Q: What does r2SCAN with semicore states give for an O atom (bonded to 1 In and 2 Ga at 1.83 to 2.17 Å) (the lower in coupling of 2 such) in amorphous mixed oxide of indium, gallium and zinc in the atomic proportions 1:2:1 (defect-free, melt-quenched sample 5) (remark: such values missed their lab check; a learned potential made the glass)?
A: The nuclear quadrupole coupling constant C_Q of ¹⁷O is 5.35 MHz.

Q: What does HSE06 on r2SCAN geometries give for an O atom (bonded to 2 In, 1 Ga and 1 Zn; 2.86 Å from the defect) at interstitial H (charge +1; as a hydroxyl; nearest metals Zn at 2.5 Å, In at 2.6 Å, Zn at 2.7 Å, Ga at 2.9 Å and Zn at 2.9 Å) in amorphous mixed oxide of indium, gallium and zinc in the atomic proportions 2:1:1 (remark: such values missed their lab check; a learned potential made the glass; includes a lasting rearrangement of the glass)?
A: The nuclear quadrupole coupling constant C_Q of ¹⁷O is -1.54 MHz.

Task: estimate the HSE06 on r2SCAN geometries result for an O atom (bonded to 4 Zn; 2.94 Å from the defect) at an O vacancy (charge +2; the missing O was bonded to 1 Ga and 3 Zn; nearest metals Zn at 2.1 Å, Zn at 2.3 Å, Ga at 2.9 Å, Zn at 2.9 Å and Zn at 3.4 Å) in amorphous mixed oxide of indium, gallium and zinc in the atomic proportions 1:1:2 (remark: such values missed their lab check; a learned potential made the glass).
Answer: nuclear quadrupole coupling constant C_Q of ¹⁷O -1.23 MHz

Task: estimate the LAK on r2SCAN geometries result for an O atom (bonded to 4 In at 2.16 to 2.24 Å) in amorphous mixed oxide of indium, gallium and zinc in the atomic proportions 4:1:1 (defect-free, melt-quenched sample 7) (remark: such values missed their lab check; a learned potential made the glass; the sign means little, as η is near 1).
Answer: nuclear quadrupole coupling constant C_Q of ¹⁷O 1.50 MHz

Task: estimate the HSE06 on r2SCAN geometries result for an O atom (bonded to 1 In and 3 Zn; 3.38 Å from the defect) at an O vacancy holding one H (charge -1; as H on metal; the missing O was bonded to 2 In and 2 Zn; nearest metals Zn at 1.7 Å, In at 1.8 Å, Zn at 2.0 Å, In at 2.4 Å and In at 3.5 Å) in amorphous In-Ga-Zn oxide (In:Ga:Zn = 2:1:3) (remark: such values missed their lab check; a learned potential made the glass; it may ionize in a larger cell; metals trap two of the electrons, and in HSE06 such forms are almost never as stable as charge +1; the sign means little, as η is near 1).
Answer: nuclear quadrupole coupling constant C_Q of ¹⁷O -2.93 MHz

Task: estimate the DFT (r2SCAN) result for an O atom (bonded to 1 In, 1 Ga and 1 Zn; 2.96 Å from the defect) at an O vacancy (charge 0; the missing O was bonded to 2 In, 1 Ga and 1 Zn; nearest metals Ga at 1.5 Å, In at 2.1 Å, In at 2.6 Å, Zn at 2.9 Å and Zn at 3.0 Å) in amorphous In-Ga-Zn oxide (In:Ga:Zn = 3:2:1) (remark: such values missed their lab check; a learned potential made the glass).
Answer: nuclear quadrupole coupling constant C_Q of ¹⁷O 4.23 MHz and asymmetry parameter of the nuclear quadrupole interaction 0.30

Task: estimate the LAK on r2SCAN geometries result for an O atom (bonded to 1 In, 1 Ga and 1 Zn; 3.38 Å from the defect) at interstitial H (charge -1; as a hydroxyl; nearest metals Ga at 2.4 Å, Ga at 2.6 Å, Ga at 2.6 Å, Zn at 2.7 Å and Zn at 2.8 Å) in amorphous mixed oxide of indium, gallium and zinc in the atomic proportions 1:1:4 (remark: such values missed their lab check; a learned potential made the glass; it may ionize in a larger cell; metals trap two of the electrons, and in HSE06 such forms are almost never as stable as charge +1; includes a lasting rearrangement of the glass).
Answer: nuclear quadrupole coupling constant C_Q of ¹⁷O 4.93 MHz

Task: estimate the DFT (r2SCAN) result for an O atom (bonded to 4 In; 3.41 Å from the defect) at interstitial H (charge -1; as a hydroxyl; nearest metals In at 2.6 Å, In at 2.8 Å, In at 2.8 Å, In at 2.8 Å and In at 2.8 Å) in amorphous In-Zn-O with In:Zn = 5:1 (remark: such values missed their lab check; a learned potential made the glass; it may ionize in a larger cell; metals trap two of the electrons, and in HSE06 such forms are almost never as stable as charge +1; includes a lasting rearrangement of the glass).
Answer: nuclear quadrupole coupling constant C_Q of ¹⁷O 1.41 MHz and asymmetry parameter of the nuclear quadrupole interaction 0.49

Task: estimate the DFT (r2SCAN) result for an O atom (bonded to 3 In and 1 Zn; 2.90 Å from the defect) at an O vacancy (charge 0; the missing O was bonded to 3 In; nearest metals In at 1.7 Å, In at 2.1 Å, In at 3.4 Å, In at 3.6 Å and In at 3.8 Å) in amorphous In-Zn-O with In:Zn = 2:1 (remark: such values missed their lab check; a learned potential made the glass; it may ionize in a larger cell).
Answer: nuclear quadrupole coupling constant C_Q of ¹⁷O 2.99 MHz and asymmetry parameter of the nuclear quadrupole interaction 0.42

Q: What does DFT (r2SCAN) give for an O atom (of a hydroxyl; neighbours Ga at 1.86 Å (which has 5 O), In at 2.16 Å (5 O); H at 1.026 Å; 1.03 Å from the defect) at interstitial H (charge +1; as a hydroxyl; nearest metals In at 2.3 Å, Ga at 2.4 Å, Ga at 2.7 Å, In at 3.0 Å and In at 3.2 Å) in amorphous In-Ga-O with In:Ga = 2:1 (remark: such values missed their lab check; a learned potential made the glass; the sign means little, as η is near 1)?
A: The nuclear quadrupole coupling constant C_Q of ¹⁷O is -3.85 MHz and the asymmetry parameter of the nuclear quadrupole interaction is 0.87.

Q: What does LAK on r2SCAN geometries give for an O atom (bonded to 3 Ga; 1.84 Å from the defect) at an O vacancy with two H 2.7 and 4.2 Å away (charge +2; as one H on metal and a hydroxyl; the missing O was bonded to 3 Ga; the metals nearest to the vacant site are Ga at 2.0 Å, Ga at 2.1 Å, Ga at 2.4 Å, Ga at 2.8 Å and Ga at 3.4 Å) in amorphous Ga-Zn-O with Ga:Zn = 5:1 (remark: such values missed their lab check; a learned potential made the glass)?
A: The nuclear quadrupole coupling constant C_Q of ¹⁷O is 4.36 MHz.

Q: What does LAK on r2SCAN geometries give for an O atom (bonded to 4 Ga; 2.95 Å from the defect) at interstitial H (charge -1; as H on metal; nearest metals Ga at 1.6 Å, Ga at 1.7 Å, Ga at 2.7 Å, Ga at 3.1 Å and Ga at 3.1 Å) in amorphous In-Ga-O with In:Ga = 1:5 (remark: such values missed their lab check; a learned potential made the glass; usually not the lowest form at this charge)?
A: The nuclear quadrupole coupling constant C_Q of ¹⁷O is -2.33 MHz.

Task: estimate the LAK on r2SCAN geometries result for an O atom (bonded to 1 In, 1 Ga and 2 Zn; 3.11 Å from the defect) at an O vacancy (charge +2; the missing O was bonded to 1 In, 1 Ga and 2 Zn; nearest metals Zn at 1.9 Å, Ga at 2.2 Å, In at 2.6 Å, Zn at 2.7 Å and Zn at 3.0 Å) in amorphous InGaZnO4 of low density (4.75 g/cm³) (remark: such values missed their lab check; a learned potential made the glass; includes a lasting rearrangement of the glass).
Answer: nuclear quadrupole coupling constant C_Q of ¹⁷O 3.58 MHz

Q: What does DFT (r2SCAN) give for an O atom (bonded to 2 Ga and 1 Zn; to 2 Ga and 2 Zn without the defect; 3.23 Å from the defect) at an O vacancy (charge +2; the missing O was bonded to 2 Ga and 2 Zn; nearest metals Zn at 2.1 Å, Ga at 2.5 Å, Zn at 2.5 Å, Ga at 3.3 Å and Ga at 3.3 Å) in amorphous mixed oxide of indium, gallium and zinc in the atomic proportions 1:3:6 (remark: such values missed their lab check; a learned potential made the glass; includes a lasting rearrangement of the glass)?
A: The nuclear quadrupole coupling constant C_Q of ¹⁷O is 5.21 MHz and the asymmetry parameter of the nuclear quadrupole interaction is 0.41.

Q: What does LAK on r2SCAN geometries give for an O atom (bonded to 3 In; to 3 In and 1 Zn without the defect; 2.98 Å from the defect) at an O vacancy (charge +2; the missing O was bonded to 2 In and 1 Zn; nearest metals Zn at 1.9 Å, In at 2.2 Å, In at 2.3 Å, In at 3.2 Å and In at 3.5 Å) in amorphous mixed oxide of indium, gallium and zinc in the atomic proportions 10:1:1 (remark: such values missed their lab check; a learned potential made the glass)?
A: The nuclear quadrupole coupling constant C_Q of ¹⁷O is 3.80 MHz.

Q: What does HSE06 on r2SCAN geometries give for an O atom (bonded to 4 Zn; 2.97 Å from the defect) at interstitial H (charge +1; as a hydroxyl; nearest metals Zn at 2.5 Å, In at 2.6 Å, Zn at 2.6 Å, Zn at 2.6 Å and In at 3.0 Å) in amorphous In-Zn oxide (In:Zn = 1:2) (remark: such values missed their lab check; a learned potential made the glass; includes a lasting rearrangement of the glass)?
A: The nuclear quadrupole coupling constant C_Q of ¹⁷O is 1.25 MHz.